When BiPaTe$_4$ (P2/m) is calculated with r²SCAN+rVV10, the electrons per atom (filled shells, Te 5s) is 1.8, the band centre from the valence band top (filled shells, Te 5s) is -10.10 eV, the electrons per atom (filled shells, Te 5p) is 4.2 and the band centre from the valence band top (filled shells, Te 5p) is -1.69 eV. We ran r²SCAN+rVV10 on BiCdO$_2$I (P2$_1$/m) and found that its electrons per atom (filled shells, Bi 6s) is 1.7, its band centre from the valence band top (filled shells, Bi 6s) is -8.52 eV, its electrons per atom (filled shells, Bi 6p) is 1.5, its band centre from the valence band top (filled shells, Bi 6p) is -3.53 eV, its electrons per atom (filled shells, Cd 4d) is 9.9 and its band centre from the valence band top (filled shells, Cd 4d) is -7.23 eV.